DFT results

Calculations on the aqueous cleavage of the Si-N bond of Si(OH)3-NH2 (a cluster model of silicon nitride) by HF with H3O⁺ (3 further explicit waters, etchant at 1 mol/L, its parts already together, associative path) with ωB97M-V/SMD//B3LYP-D4 (remark: this method missed its lab check; the change with temperature is unreliable; ωB97M-V's Si-N barriers are far below those from measured etch rates) yield a Gibbs free energy barrier at 80 °C (largest rise from the reactants or any preceding minimum) of 23.5 kJ/mol and a per-bond log10 TST rate (rate in s⁻¹) for 1 M preassociated etchant at T = 80 °C of 9.4.
Calculations on a free-standing (101) film of 8 cation layers cut from polar orthorhombic (Pca21) ZrO2 (polar axis c, with 5 H2O taken up on each face per 37 Å² cell) with one-shot HSE06 on r²SCAN+rVV10 orbitals and geometries (remark: the same calculation in r2SCAN+rVV10 missed its lab check; includes the effect of the field from its faces' net charge; it may have no barrier to the lower form; only metastable) yield a ΔE per adsorbed H2O with respect to the clean film (negative when adsorption is favored) of -0.980 eV.
With transition-state theory on optB88-vdW//r²SCAN+rVV10 (no better than guessing on published processes), we obtain for the initial uptake of HfCl4 after the inhibitor bis(dimethylamino)dimethylsilane (100 Pa; a layer with a one-molecule gap in each cell wherever it stays) on bare Mo(110) versus amorphous SiO2 with 4.1 OH per nm² (precursor at 10 Pa) (remark: r2SCAN+rVV10 missed its lab check on sticking probabilities; first steps on ideal surfaces, not a film's selectivity; one patch of a glass that a learned potential made; the slab has a lower form; this approach missed its lab check on selectivity; uptake on Mo(110) may be too high; uptake on SiO2 may be too high) a log10 of the Mo(110)/SiO2 uptake rate ratio at 150 °C of 0.1, a log10 of the Mo(110)/SiO2 uptake rate ratio at 250 °C of 0.5 and a log10 of the Mo(110)/SiO2 uptake rate ratio at 350 °C of 1.0.
With ωB97M-V//ωB97X-D3(BJ), we obtain for the gas-phase dissociation GaMe2F⁺ → GaMe2⁺ + F (remark: not checked against measurements) a reaction energy for dissociation at 0 K of 2.11 eV.
Calculations on the gas-phase DEA reaction BOCl + e⁻ → BO + Cl⁻ with B2GP-PLYP-D3(BJ)//ωB97X-D3(BJ) (remark: not checked against measurements) yield a minimum energy thermochemically required for the reaction at 0 K of 1.59 eV.
With optB88-vdW//rev-vdW-DF2, we obtain for dissociation of adsorbed CH3CC into adsorbed CH2CC and an adsorbed H atom on Ni-terminated δ-Ni2Si(100) (axes b < a < c) (remark: not checked against measurements) an energy of reaction with all species adsorbed separately of 0.55 eV.
Calculations on Si-O bond scission in Si(OH)3-OGa(OH)2(H2O) (Ga silicate cluster model) by aqueous F⁻ (explicit solvation by 3 further H2O, 1 mol dm⁻³ etchant, by an associative mechanism) with ωB97M-V/C-PCM//B3LYP-D4 (remark: this method missed its lab check; the change with temperature is unreliable; a lower path may exist; the metal has fewer neighbors than in many solids, so may react far more easily than its film; the metal may hold too few waters; forms with a further bridge, which can be much lower, were left out) yield a log10 of the reaction rate per bond in 1/s from the Eyring equation at 80 °C with 1 M etchant of 3.2.
Calculations on an In atom (with a share of the trapped electrons; neighbours O at 2.13, 2.20, 2.21 and 2.32 Å; nearest metal Ga at 2.70 Å; 2.87 Å from the defect) at interstitial H (charge -1; as a hydroxyl; nearest metals Zn at 2.5 Å, Ga at 2.6 Å, In at 2.8 Å, In at 2.9 Å and In at 3.0 Å) in amorphous oxide with a metal composition of In:Ga:Zn = 2:3:1 with r²SCAN ΔSCF (remark: not checked against measurements; a learned potential made the glass; metals trap two of the electrons, and in HSE06 such forms are almost never as stable as charge +1; includes a lasting rearrangement of the glass; without the cell's charged background, about 0.2 eV higher per unit of positive charge) yield a ΔE_B(In 3d) with respect to the pristine-film In average of -0.49 eV.